formula  space group  system  functional  remark  result
Pt2Ag5  C2/m  -  WC  -  near-Fermi-level density of states (DOS, window half-width ≈ 0.2 eV) 0.338 states/eV per atom
Sc5AuCu4  P4/mmm  (110) surface, 9.2 Å film  r²SCAN  -  near-Fermi-level density of states (DOS, window half-width ≈ 0.2 eV) 0.892 states/eV per atom
intermetallic Y8Zn2In(110) slab  C2/m, no. 12  film 14.4 angstroms in thickness  r²SCAN  -  near-Fermi-level density of states (DOS, window half-width ≈ 0.2 eV) 1.039 states/eV per atom
intermetallic Cr3Al4(100) slab  I4/mmm, no. 139  film 4.5 angstroms in thickness  r²SCAN  doubtful  near-Fermi-level density of states (DOS, window half-width ≈ 0.2 eV) 0.432 states/eV per atom; spin polarisation near the Fermi level 3.71 %; maximum local spin moment 3.885 Bohr magnetons
Mn4NiAuN2  P-6m2  -  HSE  -  near-Fermi-level density of states (DOS, window half-width ≈ 0.2 eV) 0.397 states/eV per atom; spin polarisation near the Fermi level -17.88 %; maximum local spin moment 3.095 Bohr magnetons
Hf3ZrC2N2  R3m, no. 160  -  HLE17  -  near-Fermi-level density of states (DOS, window half-width ≈ 0.2 eV) 0.249 states/eV per atom
lanthanum scandium carbide LaScC  Pmmn, no. 59  -  vdW-DF3-opt1  -  near-Fermi-level density of states (DOS, window half-width ≈ 0.2 eV) 1.075 states/eV per atom
discandium carbide  P-3m1, no. 164  -  GGA-PBEsol  -  near-Fermi-level density of states (DOS, window half-width ≈ 0.2 eV) 0.910 states/eV per atom; Fermi velocity averaged over the Fermi surface 2.123 10⁵ m/s
Nb2VMo  F-43m  (110) surface, 6.7 Å film  WC  -  near-Fermi-level density of states (DOS, window half-width ≈ 0.2 eV) 1.248 states/eV per atom
intermetallic CoCu4  -  thin film exposing the (0001) face, approx. thickness: 10 Å, orientation: {111} (parent cubic basis), substitution: Ru for outermost Cu  HSE  -  near-Fermi-level density of states (DOS, window half-width ≈ 0.2 eV) 0.498 states/eV per atom; spin polarisation near the Fermi level -31.45 %; maximum local spin moment 2.018 Bohr magnetons
intermetallic Ag9Cu  P4/mmm, no. 123  -  BEEF-vdW  -  near-Fermi-level density of states (DOS, window half-width ≈ 0.2 eV) 0.274 states/eV per atom
tungsten ruthenium silicide WRu2Si  P4/mmm, no. 123  (110)-oriented surface, film 4.0 angstroms in thickness  r²SCAN  -  near-Fermi-level density of states (DOS, window half-width ≈ 0.2 eV) 1.020 states/eV per atom
CaFe2SiP  -  (100) film, about 8 Å thick, with Ba for the outermost Ca  HSE  -  near-Fermi-level density of states (DOS, window half-width ≈ 0.2 eV) 0.174 states/eV per atom; spin polarisation near the Fermi level 49.23 %; maximum local spin moment 2.773 Bohr magnetons
intermetallic Zr3Ga3Al  -  thin film exposing the (100) face, thickness t ≈ 10 Å (ordered-cell indices), In substitution at the outermost Al sites  GGA-PBEsol  -  near-Fermi-level density of states (DOS, window half-width ≈ 0.2 eV) 0.471 states/eV per atom
intermetallic V3Au2(110) slab  I4/mmm, no. 139  film 6.5 angstroms in thickness  r²SCAN  -  near-Fermi-level density of states (DOS, window half-width ≈ 0.2 eV) 0.699 states/eV per atom
intermetallic TiCoNiCu(110) slab  P4mm, no. 99  film 6.3 angstroms in thickness  mBEEF  -  near-Fermi-level density of states (DOS, window half-width ≈ 0.2 eV) 0.549 states/eV per atom; spin polarisation near the Fermi level -15.51 %; maximum local spin moment 1.326 Bohr magnetons
RuIrO4  I41md  (110) surface, 6.7 Å film  optB86b-vdW  -  near-Fermi-level density of states (DOS, window half-width ≈ 0.2 eV) 0.804 states/eV per atom
rubidium manganese selenide RbMnSe2  I-4m2, no. 119  (100)-oriented surface, film 7.9 angstroms in thickness  HSE  -  near-Fermi-level density of states (DOS, window half-width ≈ 0.2 eV) 0.210 states/eV per atom; spin polarisation near the Fermi level 100 %; maximum local spin moment 4.251 Bohr magnetons
Ag7Cu2  P-3m1  (10-11) surface, 9.7 Å film  r²SCAN  -  near-Fermi-level density of states (DOS, window half-width ≈ 0.2 eV) 0.262 states/eV per atom
intermetallic Hf2MnIr(110) slab  P4/mmm, no. 123  film 9.0 angstroms in thickness  HSE  doubtful  near-Fermi-level density of states (DOS, window half-width ≈ 0.2 eV) 0.250 states/eV per atom
AgAl3  P4/nmm  (100) surface, 7.2 Å film  r2SCAN+D4  doubtful  near-Fermi-level density of states (DOS, window half-width ≈ 0.2 eV) 0.423 states/eV per atom
intermetallic VW(100) slab  P4/nmm, no. 129  film 9.2 angstroms in thickness  HSE  -  near-Fermi-level density of states (DOS, window half-width ≈ 0.2 eV) 0.751 states/eV per atom
intermetallic Pd5Au(010) slab  Cmmm, no. 65  film 11.7 angstroms in thickness  HSE  -  near-Fermi-level density of states (DOS, window half-width ≈ 0.2 eV) 0.930 states/eV per atom
yttrium iridium phosphide YIr2P2  -  thin film exposing the (100) face, thickness t ≈ 8 Å (ordered-cell indices), Pt substitution at the outermost Ir sites  HISS  -  near-Fermi-level density of states (DOS, window half-width ≈ 0.2 eV) 0.427 states/eV per atom
hafnium molybdenum nitride Hf5MoN6  P-62m, no. 189  (10-10)-oriented surface, film 9.2 angstroms in thickness  rev-vdW-DF2  -  near-Fermi-level density of states (DOS, window half-width ≈ 0.2 eV) 0.458 states/eV per atom
intermetallic Ti3Ta2Ru4Co(110) slab  P4mm, no. 99  film 6.4 angstroms in thickness  GGA-PBEsol  -  near-Fermi-level density of states (DOS, window half-width ≈ 0.2 eV) 0.829 states/eV per atom
zirconium manganese boride ZrMn2B2  I4/mmm, no. 139  (100)-oriented surface, film 8.4 angstroms in thickness  GGA-PBEsol  -  near-Fermi-level density of states (DOS, window half-width ≈ 0.2 eV) 0.697 states/eV per atom; spin polarisation near the Fermi level 16.48 %; maximum local spin moment 2.502 Bohr magnetons
Ta10Ge7  P-31m  (10-11) surface, 8.4 Å film  GGA-PBEsol  -  near-Fermi-level density of states (DOS, window half-width ≈ 0.2 eV) 0.525 states/eV per atom
VNi2Te3  P21/m  sheet, 1 layer  rVV10  -  near-Fermi-level density of states (DOS, window half-width ≈ 0.2 eV) 0.670 states/eV per atom
KRh2P2  I4/mmm  (101) surface, 7.4 Å film  vdW-DF-cx  -  near-Fermi-level density of states (DOS, window half-width ≈ 0.2 eV) 0.707 states/eV per atom
intermetallic MoRuAl(110) slab  I4mm, no. 107  film 10.4 angstroms in thickness  r2SCAN+SOC  -  near-Fermi-level density of states (DOS, window half-width ≈ 0.2 eV) 0.571 states/eV per atom
Mn4GaC2As  P-6m2  -  HSE  -  near-Fermi-level density of states (DOS, window half-width ≈ 0.2 eV) 0.301 states/eV per atom; spin polarisation near the Fermi level 0.08 %; maximum local spin moment 2.801 Bohr magnetons